DFT-PBEsol run on Cr4BiSe8 (R-3m), neutral interstitial B, 26-atom cell finished: electronic density of states near the Fermi level (within about 0.4 eV) = 0.423 states/eV per atom, DOS spin polarization near EF = 38.59 %, total spin moment per cell = 21.05 μB, largest atomic spin magnetic moment = 3.077 μB
r2SCAN+SOC run on Ti2Ni3Si4 (P-3m1) finished: electronic density of states near the Fermi level (within about 0.4 eV) = 0.380 states/eV per atom
DFT-r2SCAN run on Sc2Te (I4/mmm) finished: electronic density of states near the Fermi level (within about 0.4 eV) = 0.857 states/eV per atom
DFT-r2SCAN run on ScCo2C (P6222), neutral C vacancy, 36-atom cell (remark: doubtful) finished: electronic density of states near the Fermi level (within about 0.4 eV) = 0.561 states/eV per atom, DOS spin polarization near EF = -32.19 %, total spin moment per cell = 10.44 μB, largest atomic spin magnetic moment = 1.573 μB
DFT-HSE06 run on Pd3Sn2S2 (I213), N incorporated on the S sublattice, 1 in 8 finished: electronic density of states near the Fermi level (within about 0.4 eV) = 0.265 states/eV per atom
DFT-r2SCAN run on Ge5Si2C (Cmm2), neutral Ge antisite on the C site, 32-atom cell finished: electronic density of states near the Fermi level (within about 0.4 eV) = 0.035 states/eV per atom
vdW-DF-cx run on NiAlGe (F-43m), Pd incorporated on the Ni sublattice, 1 in 8 finished: electronic density of states near the Fermi level (within about 0.4 eV) = 0.324 states/eV per atom
DFT-PBEsol run on RbMnAs (P4/nmm), neutral Mn antisite on the As site, 24-atom cell (remark: doubtful: this method may have relaxed the cell to another structure than the given one) finished: electronic density of states near the Fermi level (within about 0.4 eV) = 0.681 states/eV per atom, DOS spin polarization near EF = 7.20 %, total spin moment per cell = 1.97 μB, largest atomic spin magnetic moment = 3.227 μB
DFT-PBEsol run on Ca4Mg3 (R-3), neutral Ca vacancy (next to 2 Ca and 6 Mg), 28-atom cell finished: electronic density of states near the Fermi level (within about 0.4 eV) = 0.919 states/eV per atom
DFT-r2SCAN run on Hf2V3Rh (R-3m), neutral Rh antisite on the vanadium site, 24-atom cell finished: electronic density of states near the Fermi level (within about 0.4 eV) = 0.833 states/eV per atom
DFT (LDA) run on YbCoIn5 (P4/mmm) (remark: doubtful) finished: electronic density of states near the Fermi level (within about 0.4 eV) = 0.496 states/eV per atom
DFT-r2SCAN run on CV2 (P-3m1) (remark: doubtful: the average over energy may be far from the value at the Fermi level itself, and can even change the other way) finished: electronic density of states near the Fermi level (within about 0.4 eV) = 0.526 states/eV per atom
DFT (LDA) run on Ca2In8Ga (Cmmm), Sn incorporated on the In sublattice (site 3 of 3), 1 in 24 finished: electronic density of states near the Fermi level (within about 0.4 eV) = 0.458 states/eV per atom
DFT-r2SCAN run on Zr2Ti2VC5 (R-3m), neutral V-on-Ti antisite, 40-atom cell finished: electronic density of states near the Fermi level (within about 0.4 eV) = 0.261 states/eV per atom
DFT-r2SCAN run on TiAgAl2 (I-4m2), neutral Al-on-Ag antisite, 36-atom cell finished: electronic density of states near the Fermi level (within about 0.4 eV) = 0.724 states/eV per atom
HSEsol run on WCu4 (Pm) finished: electronic density of states near the Fermi level (within about 0.4 eV) = 0.431 states/eV per atom
r2SCAN+rVV10 run on MgAg6Al (P-6m2), neutral Ag vacancy (site 2 of 2), 24-atom cell (remark: doubtful) finished: electronic density of states near the Fermi level (within about 0.4 eV) = 0.309 states/eV per atom
DFT-PBEsol run on Lu5Ge3O (P63/mcm) finished: electronic density of states near the Fermi level (within about 0.4 eV) = 0.339 states/eV per atom
DFT-PBEsol run on Sc8As3PSe4 (R-3m), Cl incorporated on the Se sublattice (site 1 of 2), 1 in 8 finished: electronic density of states near the Fermi level (within about 0.4 eV) = 0.416 states/eV per atom
DFT-HSE06 run on ScCuIn (P63/mmc), Nb incorporated on the Sc sublattice, 1 in 12 finished: electronic density of states near the Fermi level (within about 0.4 eV) = 0.438 states/eV per atom
DFT-r2SCAN run on Co6AgCu (C2/m) finished: electronic density of states near the Fermi level (within about 0.4 eV) = 0.818 states/eV per atom, DOS spin polarization near EF = -69.70 %, largest atomic spin magnetic moment = 1.935 μB
r2SCAN+SOC run on YbAl2Ge2 (P-3m1), neutral Al interstitial, 30-atom cell (remark: doubtful) finished: electronic density of states near the Fermi level (within about 0.4 eV) = 1.746 states/eV per atom
DFT-HSE06 run on TiPdNiAl (F-43m), neutral Ti vacancy, 32-atom cell finished: electronic density of states near the Fermi level (within about 0.4 eV) = 0.443 states/eV per atom
DFT-r2SCAN run on ZrNi5Si (P4/mmm) finished: electronic density of states near the Fermi level (within about 0.4 eV) = 0.322 states/eV per atom